Q: What does HSE06 give for ordered Cd<sub>0.4</sub>Zn<sub>0.6</sub>S<sub>0.6</sub>Te<sub>0.4</sub> (Cm)?
A: The E<sub>f</sub> is -0.73 eV atom⁻¹.